Computed values

In-Ga-Zn oxide (amorphous, 2:1:3 metal atomic ratio), O atom (bonded to 2 In and 1 Zn; 3.44 Å from the defect) at an O vacancy (charge +2; the missing O was bonded to 1 Ga and 3 Zn; nearest metals Zn at 2.2 Å, Ga at 2.2 Å, Zn at 2.2 Å, Zn at 2.6 Å and Ga at 3.2 Å) / r²SCAN (remark: such values missed their lab check; a learned potential made the glass; includes a lasting rearrangement of the glass) / ¹⁷O C_Q: 4.95 MHz / quadrupole asymmetry parameter η: 0.21
amorphous Ni60Al15O25, melt-quenched, begun with parallel moments, atoms at rest / r2SCAN + Kubo-Greenwood on PBEsol geometries (remark: the same calculation in PBEsol missed its lab check on glasses; the cells have too few levels near the Fermi level for a sure extrapolation; its elements have begun to separate, so it may depend on the cell's size; this functional tends to overestimate metals' moments; a learned potential made the glass) / residual resistivity of the spin channel parallel to the starting moments: 420 micro-ohm cm / single-channel residual resistivity for spin opposite to the starting moments: 400 micro-ohm cm
rhombohedral LaAlO3, H–Hf complex (H_i–Hf_Al), in its lowest form at each charge / HSE (remark: not checked against measurements) / (1+/0) level relative to the valence band maximum: 1.93 eV
fluorinated rutile SnO2(110) (9.3 F/nm²), reaction Sn* + PMe3(g) → Sn(PMe3)* at a top Sn atom (originally bonded to 5 O and 1 F), 1.29 nm² cell / r2SCAN+rVV10 (remark: not checked against measurements; a state may be metastable; sensitive to the slab's thickness) / ΔE of ligand uptake: -0.56 eV